Calculations on Tl2CO in P3m1 (on the lattice of In2CO) with GGA-PBE yield a mean density of states in a window of roughly ±0.2 eV centred on E_F of 0.197 states/eV per atom and a mean carrier speed at the Fermi energy of 5.001 10⁵ m/s.
With DFT-LDA, we obtain for W3GeSi5 in Cm, No. 8 (remark: doubtful) a mean density of states in a window of roughly ±0.2 eV centred on E_F of 0.093 states/eV per atom.
Calculations on Mo5Ta in Cmmm, No. 65 with GGA-PBE yield a unit cell dimension a of 4.509 angstrom, a b of 13.50 angstrom, a unit-cell edge length c of 3.186 angstrom, a density of 11.32 g/cm^3, an average nearest-neighbour interatomic distance of 2.735 angstrom and a minimum first-shell distance around Mo of 2.723 angstrom.
With PBE0@PBE, we obtain for SnGeSiO6 in P2, No. 3 a computed bandgap of 5.32 eV.
Calculations on CrBaSb2 in I4/mmm, No. 139 with LAK yield a magnetic moment per atom of 0.00 Bohr magnetons per atom.
Calculations on 19H-carborundum in P3m1, No. 156 (+2% equibiaxial strain in (10-10)) with non-SCC DFTB (tight binding) yield a strain energy of 11.67 meV/atom and a mean in-plane stress (negative in compression) of 8.039 GPa.
With GGA-PBEsol, we obtain for SnSi3O8 in C2 a lowest zone-centre optic mode frequency (negative when imaginary) of 62.19 cm⁻¹ and an average electronic part of the relative permittivity of 2.524.
With GGA-PBEsol, we obtain for scandium orthoaluminate (ScAlO3) in R3, No. 146 (ordered R3 structure with 50% unlike-atom pairs) (remark: doubtful) an orientationally averaged effective hole mass (harmonic average) of 1.401 m_e.
Calculations on ordered Sn0.25Ge0.75Te0.25Se0.75 in Pm, No. 6 (+1.6% equibiaxial strain in (001)) with rVV10 yield a computed direct gap E_g,dir of 0.710 eV.
With r2SCAN meta-GGA, we obtain for NiAs-type titanium(II) telluride in P63/mmc, No. 194 a mean density of states in a window of roughly ±0.2 eV centred on E_F of 0.601 states/eV per atom.
With GGA-PBE, we obtain for AlIn3O6 in R3 (+1.6% biaxial strain in the (0001) plane) a strain perpendicular to the (0001) plane of -1.329 %.
With r2SCAN0, we obtain for TaTiGaO6 in P42nm, No. 102 (at 2.5 gigapascals) a computed bandgap of 4.55 eV.